Simulation summary

formula & space group & theory & root-mean-square displacement of potassium atoms along a at 298 K [angstrom] & root-mean-square displacement of potassium atoms along b at 298 K [angstrom] & root-mean-square displacement of potassium along the c axis at 298 K [angstrom] & root-mean-square displacement of iron atoms along a at 298 K [angstrom] & root-mean-square displacement of iron atoms along b at 298 K [angstrom] & root-mean-square displacement of iron along the c axis at 298 K [angstrom] \\
\hline
K3Fe2O4 & Fdd2 & r2SCAN+U & 0.147 & 0.124 & 0.116 & 0.081 & 0.085 & 0.087 \\